| Compound | Space group | Case | Theory | Result |
|---|---|---|---|---|
| HfO6Pb2Zr | R3, no. 146 | - | DFT-r2SCAN | net spin moment 0.00 μB per atom |
| Ag2CdSnTe3S | Cm | - | r2SCAN+rVV10 | ρ_calc 5.83 g/cc; E_hull (compound itself excluded from the hull) 53 meV atom⁻¹; E_coh per atom 2.98 eV per atom |
| C7Nb10 | C2/m, no. 12 | (1 0 -1) surface plane | DFT-r2SCAN | surface energy γ 2.20 J m⁻² |
| Fe2Pt | I4/mmm, no. 139 | - | DFT-r2SCAN | ρ_calc 12.83 g/cc; E_hull (compound itself excluded from the hull) 51 meV atom⁻¹; E_coh per atom 5.20 eV per atom; DOS at the Fermi level 0.86 per eV per atom |
| Bi5CuS8 | C2, no. 5 | - | r2SCAN+rVV10 | modulus of elasticity in shear 25 GPa; tensile modulus 64 GPa |
| Sr2Ta2O7 | Cmcm | - | DFT-HSE06 | optical dielectric constant 3.88; lowest zone-centre optical mode frequency 26 cm-1; ω_max(Γ) with LO–TO splitting 891 cm-1 |
| F7InSr2 | P21/c, no. 14 | (1 0 -2) surface plane | DFT-r2SCAN | surface energy γ 0.59 J m⁻² |
| InNb8 | I4/mmm, no. 139 | - | r2SCAN with the coupling to phonons | γ (r2SCAN, with SOC correction if any) 42.68 mJ/(mol K²) |